Calculated properties

Crystal & Space group & System & Theory & Remark & Result \\
\hline
B-Nb2O5 & C2/c, #15 & tantalum interstitial & hybrid DFT (HSE06) & a lower state may be missing; spin-orbit coupling matters here, and is left out; less sure for a partly filled d or f shell; an unsure finite-size correction; the host's gap is unsure; the guest may have taken a host atom's site; this method missed its lab check & (+5/+3) defect level above the top of the valence band 3.51 eV; (+5/+3) defect level below the bottom of the conduction band 0.66 eV \\
CsCl-type RuAl Σ3 (112)[1-10] symmetric tilt boundary with Cu replacing Ru & - & 1.15 solute atoms per nm² & LAK + Landauer transport & the same calculation in r2SCAN missed its lab check on pure metals' clean boundaries; may not be converged & impurity-induced excess boundary resistance (resistance × area) 0.124 fΩ m²; RA 0.821 fΩ m²; average electron reflection coefficient 52.8 %; ballistic Landauer conductance per unit area 0.6432 ×10¹⁵ S/m² \\
methylated amorphous SiO2 with 2.8 × 10¹⁴ Si-CH3/cm² and 1.4 × 10¹⁴ OH/cm² (SiOCH model) & - & reaction tBuCOOH → O2CtBu* + H* (by O-H scission, opening one of the surface's Si-O bonds; tBuCOOH = pivalic acid), 1.45 nm² cell, gas at 10 Pa & transition-state theory on HSE06-D3(BJ)//r2SCAN+rVV10 & r2SCAN+rVV10 missed its lab check on sticking probabilities; one patch of a glass that a learned potential made; the slab may have a lower form; with estimated vibrations & log10(k/s⁻¹) from the adsorbed state at 250 °C 0.6 \\
Ti2Ga3 & P4/m & r2SCAN structure & HSE06 + Boltzmann transport with a constant relaxation time & the same calculation in r2SCAN missed its lab check on Hall coefficients for a constant mean free path; the mean Hall coefficient's sign depends on the scattering that is assumed & weak-field ordinary Hall coefficient at 295 K with the magnetic field along the a axis 0.875 ×10⁻¹⁰ m³/C; 295 K low-field ordinary Hall coefficient (B along c, electrons negative, holes positive) -1.51 ×10⁻¹⁰ m³/C; ordinary ⟨RH⟩ (295 K, B → 0, orientation average) 0.080 ×10⁻¹⁰ m³/C \\
adsorbate-free W (110) facet & - & C atom (in C5H5; bonded to H and 2 C, and to W of the surface; C-C 1.47 to 1.48 Å, C-surface W 2.37 Å; one of 2 alike) of the adsorbed product of the step RuCp2 → Ru(C5H5)* + C5H5*, coverage 0.88 per nm² & PBEsol ΔSCF on r2SCAN+rVV10 geometries & its lab check passed, but had no case like this; the product may have lower forms & C 1s core-level binding energy relative to EF (calibrated against one experimental peak) 284.32 eV \\
GaN(10-10), with one F on each top Ga and one H on each top N & - & surface Ga atom (bonded to 4 N; 2.5 Å below the surface's top heavy atom; one of 6 alike) & r2SCAN ΔSCF on r2SCAN+rVV10 geometries & its lab check passed, but had no case like this; its calibration, in a metal, may not carry over & Ga 2p3/2 ionization potential (IP, relative to vacuum, aligned to one experimental line) 1123.97 eV \\
substitutional indium (In_Al) near the interface in an amorphous Al2O3-on-InGaZnO4 stack, both layers amorphous & - & 0.2 Å into the amorphous InGaZnO4 from interface 1, at a site bonded to 5 O & hybrid DFT (HSE06) & one site in one model; this method missed its lab check & effective Hubbard correlation energy U of the defect at charge +1 -0.77 eV \\
amorphous mixed oxide of indium, gallium and zinc in the atomic proportions 3:1:1 & - & O atom (bonded to 3 In; 3.45 Å from the defect) at an O vacancy (charge +2; the missing O was bonded to 3 In and 1 Ga; nearest metals Ga at 2.1 Å, In at 2.5 Å, In at 2.5 Å, In at 2.7 Å and In at 3.3 Å) & LAK on r2SCAN geometries & such values missed their lab check; a learned potential made the glass & ¹⁷O quadrupolar coupling constant C_Q 3.86 MHz \\
monoclinic (P21/c) Hf0.5Zr0.5O2 with Sr on 6.25% of the cation sites and compensating vacancies on 3.12% of the O sites & - & clamped to the polar phase's (001) plane at 0% biaxial strain, in its own lowest orientation, one quasi-random Hf15Zr15Sr2O62 cell & r2SCAN+rVV10 & - & effective coordination number around O 3.3; mean bond length at O sites 2.131 angstrom \\
amorphous silicon oxycarbide with 9% C and no H (modelled as Si42C10O64) & - & one H2 molecule, at one cell's lowest site, centred 3 Å from the nearest atom of the undisturbed glass, closest contacts H to O 2.71 Å and H to O 2.80 Å, at rest & r2SCAN+rVV10 & the glass is a bond-switching model & highest harmonic frequency from the guest-only partial Hessian 4360 1/cm; 2nd highest harmonic normal-mode frequency of the gas species with the glass network fixed 300 1/cm; 3rd highest harmonic frequency of the guest (host atoms fixed) 260 1/cm; rigid-host harmonic frequency ω of guest mode 4 (in descending order of frequency) 200 1/cm; rigid-host harmonic frequency ω of guest mode 5 (in descending order of frequency) 180 1/cm \\
gas-phase reaction CdF2 → CdF + F & - & - & a collision-limit estimate on r2SCAN-D4//PBE0-D3(BJ) & not checked against measurements & common logarithm of an upper bound on the high-pressure-limit rate constant in s⁻¹ at 200 °C -30.1; common logarithm of an upper bound on the high-pressure-limit rate constant in s⁻¹ at 300 °C -21.9; common logarithm of an upper bound on the high-pressure-limit rate constant in s⁻¹ at 400 °C -16.1 \\
the reaction CH3Cl* → CH3* + Cl* on Al/Ir-terminated IrAl(110) & - & - & r2SCAN+rVV10//rev-vdW-DF2 & the same calculation in rev-vdW-DF2 missed its lab check & forward barrier Ea,fwd, referenced to the adsorbed reactant 0.88 eV; saddle-point energy with respect to the gaseous reactant 0.31 eV \\
rock-salt MgO & - & magnesium–oxygen divacancy, charge +1, spin 1/2, about C4v symmetry, nucleus: O with 5 Mg at 2.02 to 2.06 Å, 3.07 Å from the atom with the most spin, mean of 4 alike & r2SCAN on HSE06 geometries & in a test radical the isotropic part was over 25% off the all-electron value & isotropic hyperfine interaction with the oxygen-17 nucleus -4.12 MHz; anisotropic ¹⁷O hyperfine coupling constant b (A∥ = a + 2b) -6.08 MHz \\
Ti_3 on fully CH3-terminated Si(111) (one CH3 on each top Si atom) & - & lowest form found, unreacted with the surface & DFT (PBEsol) & the same calculation in r2SCAN+rVV10 missed its lab check; an atom lies within the surface; may include a change of the surface itself; includes the cost of raising sunken adatoms to the surface; rests on an intact structure that is metastable against reacting with the surface & detachment energy of one atom to an isolated adatom -1.62 eV \\
amorphous In-Ga oxide (In:Ga = 1:5) & - & Ga atom (bonded to 4 O; to 5 O without the defect; 3.12 Å from the defect) at interstitial H (charge -1; as a hydroxyl; nearest metals Ga at 2.5 Å, In at 2.6 Å, Ga at 2.7 Å, Ga at 3.0 Å and Ga at 3.1 Å) & DFT (r2SCAN) & not checked against measurements; a learned potential made the glass; metals trap two of the electrons, and in HSE06 such forms are almost never as stable as charge +1; without the cell's charged background, about 0.2 eV higher per unit of positive charge; with the core hole its sign may differ & initial-state Ga 1s core-level binding energy shift relative to the Ga average in the defect-free film -0.38 eV; initial-state ΔBE(Ga 1s) vs. the same atom without the defect -0.01 eV \\
CrB-type NbB & - & - & r2SCAN+SOC & not checked against measurements & electron-phonon mass enhancement parameter λ 0.251; transport electron-phonon coupling constant λtr along a 0.245; λtr (∥ b) 0.252; transport electron-phonon coupling constant λtr along c 0.246; ω_log 35.0 meV \\